Simulation summary

According to PBE, Ruddlesden-Popper Ba₂PbO₄ (I4/mmm) (P = 10 GPa) has a volume change of -9.009 %. At the PBE level, TlCaCl3 (Pm-3m) (on the lattice of CsCaCl3) (remark: without LO-TO splitting) shows a maximum zone-center phonon frequency (no LO-TO splitting) of 237 1/cm.